Computed values

When Fe2 La1 O6 Sr1 (Fm-3m) is calculated with PBEsol (remark: doubtful: the cell and its end members may not have kept one structure), the ΔE_mix vs. Pm-3m SrFeO3 and Pm-3m LaFeO3 is -38.00 meV atom⁻¹.